DFT results

Within SevenNet-l3i5+D3(BJ) (machine-learned potential), GaAl5As4Sb2 in P2, No. 3 is found to have an arithmetic mean of the Voigt and Reuss shear moduli of 26.73 GPa, a Young's modulus E in the Hill approximation of 70.51 GPa, a Poisson's ratio (Voigt–Reuss–Hill average) of 0.319 and an empirically estimated Vickers hardness of 4.037 GPa.
Within DFT (LDA), cubic spinel ZnGa2O4 (remark: doubtful: it includes the strain energy of another functional's geometry) is found to have a ΔE_f of -2.12 eV atom⁻¹.
The (11-20) surface of Ba2AuP in R-3m (13.9 Å film) was studied in HSEsol+SOC (remark: doubtful: it includes the strain energy of another functional's geometry), where its surface energy equals 0.60 J m-2.
Lead replacing indium (next to 6 Au and 4 Cu) in Au3CuIn2 in P4mm, No. 99 (1 in 8) was studied in DFT-HSE06, where its energy of substitution equals 0.71 eV.
Tin replacing arsenic in Rb4PtAs2 in R-3m, No. 166 (1 in 8) was studied in PET-OMat-S (machine-learned potential), where its energy of substitution equals 1.00 eV.
a (11-20)-oriented NaLuSe2 surface in R-3m, No. 166 (8.0 Å film) was studied in DFT-HSE06, where its surface energy equals 0.70 J m-2.
Ga6N5Sb in Pm was studied in SOGGA, where its DOS within ~0.4 eV of E_F equals 0.121 states/eV per atom.
The (0001) surface of V2Mo2Al3 in R-3m (12.3 Å film) was studied in DFT-r2SCAN, where its surface energy equals 2.17 J m-2.
Within DFT-r2SCAN, a (110) film of BeSnSb2 (about 11 Å thick (on the ordered crystal's own axes), with As for the outermost Sb) is found to have an ionization energy of 4.83 eV.
Silicon replacing carbon (site 2 of 3) in Zr7C3N4 in Cm, No. 8 (1 in 9) was studied in DFT-r2SCAN, where its energy of substitution equals 3.59 eV.
CaNi4Sb2 in I4/mcm, No. 140 was studied in DFT-PBEsol, where its lowest zone-center optical phonon frequency (negative if imaginary) equals 85.74 1/cm.
Within DFT-HSE06, Cu3BiS4 in Pmn2_1, No. 31 is found to have a DOS within ~0.4 eV of E_F of 0.485 states/eV per atom.